Calculated properties

β-Si3N4(0001) with 6.0 NH2 and 6.0 NH per nm², Cl atom (bonded to Si; one of 2 alike) of intact adsorbed SiCl4, coverage 0.67 per nm² by r2SCAN+rVV10 => d(Cl–Si) 2.07 angstrom, vertical distance above the highest heavy atom of the adsorbate-free surface 3.0 angstrom
gas-phase reaction MnCp(CO)2(NMe3) → MnCp(CO)2 + NMe3 by CCSD(T)//PBE0-D3(BJ) (remark: a ground state's spin is unsure) => bond dissociation enthalpy, ΔH_298 154.1 kJ mol⁻¹
Si2N2O on (001) silicon, N atom (bonded to 1 H at 1.02 Å and 2 Si at 1.74 to 1.75 Å; 4.6 Å into the amorphous Si2N2O from the interface) in a stack by r2SCAN ΔSCF on HSE06 geometries (remark: atoms' shifts narrowly missed their lab check; one small model of the interface) => N 1s CLS vs. mean BE inside a-Si2N2O 0.62 eV
InGaZnO4 in the amorphous state, O atom (neighbours Ga at 1.85 Å (which has 4 O), Ga at 1.86 Å (3 O), Zn at 1.98 Å (4 O); 2.42 Å from the defect) at an O vacancy (charge +1; the missing O was bonded to 2 Ga and 2 Zn; nearest metals Ga at 1.6 Å, Zn at 1.9 Å, Zn at 2.4 Å, Ga at 2.4 Å and Zn at 3.5 Å) by HSE06 on r2SCAN geometries (remark: a learned potential made the glass; this form is never the stable one in HSE06) => l = 0 component of the spin population in the atom's PAW augmentation sphere 0.005 electrons, l = 1 projected spin population in the atom's PAW augmentation sphere 0.050 electrons
dissociation of adsorbed H2O into adsorbed OH and H on CH2CHCH2-precovered Mo(110) (2.7 CH2CHCH2 per nm²), slab area 1.12 × 10⁻¹⁴ cm² per cell by harmonic transition-state theory on optB88-vdW//rev-vdW-DF2 (remark: the same calculation in rev-vdW-DF2 missed its lab check on clean surfaces' barriers) => log10 of the forward rate constant in s⁻¹ at 200 °C 10.2, log10 of the forward rate constant in s⁻¹ at 300 °C 10.6, log10 of the forward rate constant in s⁻¹ at 400 °C 10.9, log₁₀(k_−1/s⁻¹), reverse step, per site with θ = 1 for each reacting adsorbate, T = 300 °C -1.6
polar orthorhombic (Pca2_1) Hf0.5Zr0.5O2, Y on 6.25% of cation sites, Gd on 6.25% of cation sites, compensating O vacancies on 3.12% of O sites, relaxed lattice parameters and positions (zero stress), one Hf14Zr14Y2Gd2O62 SQS, no configurational averaging by HSE06 (remark: not checked against measurements) => tr(ε_∞)/3 4.41
clean m-HfO2(001), surface O atom (bonded to 3 Hf; 1.7 Å below the surface's top heavy atom; one of 4 alike) by PBEsol ΔSCF on r2SCAN+rVV10 geometries (remark: its lab check passed, but had no case like this; the surface is metastable, as it has a lower form) => O 1s binding energy (referenced to the vacuum level, calibrated to one measured line) 536.46 eV, O 1s core-level shift with respect to the substrate line 0.28 eV
amorphous SiO2 with 4.1 OH per 100 Å² of surface, reaction O-[C3H9Si]* + Hf(MeCp)2Me(OMe) → O-Hf(MeCp)2(OMe)* + [C3H9Si]Me (Hf(MeCp)2Me(OMe) = methoxo(methyl)bis(methylcyclopentadienyl)hafnium) at a full inhibitor layer of (dimethylamino)trimethylsilane (bound by SiMe3(NMe2) + H* → SiC3H9* + C2H7N; 2.8 per nm²), less one molecule per cell,, cell footprint 1.45 nm², gas pressure set to 10 Pa by transition-state theory on rev-vdW-DF2//r2SCAN+rVV10 (remark: not checked against measurements; a spectator ligand has slipped on or left its metal; an unconfirmed saddle; one patch of a glass that a learned potential made; the separated products may be too high; the slab has a lower form; with estimated vibrations) => lg(r_net / s⁻¹) per site, competing pathways excluded, T = 150 °C -21.5, lg(r_net / s⁻¹) per site, competing pathways excluded, T = 250 °C -18.2, lg(r_net / s⁻¹) per site, competing pathways excluded, T = 350 °C -15.9
gaseous Ta((CH3)3CN)(N(CH3)2)3 by ωB97X-D3(BJ) => net dipole moment 1.52 D
adsorbed AlCl on the (0001) surface of cobalt, slab area 0.85 × 10⁻¹⁴ cm² per cell by rev-vdW-DF2 (remark: lies above a mixture of thinner and denser layers in rev-vdW-DF2) => work function of the adsorbate-covered surface at 3.5 per nm² 4.61 eV, Bader net charge per adsorbed species (mean) at 3.5/nm² 0.81 e, work function of the adsorbate-covered surface at 4.7 per nm² 4.97 eV, Bader net charge per adsorbed species (mean) at 4.7/nm² 0.85 e
hexagonal La2O3 [P-3m1, No. 164], point defect V_O, O site type: 4 × La at mean 2.39 Å, spin polarization 1 μB at q = -1 and 2 μB at q = -2, metastable minimum used for q = -1 by HISS (remark: one charge is never the lowest (negative U); the spin is unsure; the host also self-traps holes; such values missed their lab check) => PL band width W(0 K) for hole capture by the -2 state 0.39 eV
Al-site Ti at the [001] symmetric tilt Σ5 (310) boundary in the L1₂ intermetallic Al3Sc, Al substitutional site, 1.9 Å off the boundary plane, 1 solute/1.06 nm² by r2SCAN (remark: not checked against measurements) => segregation energy relative to a substitutional site in bulk Al3Sc (negative = favorable segregation) -0.42 eV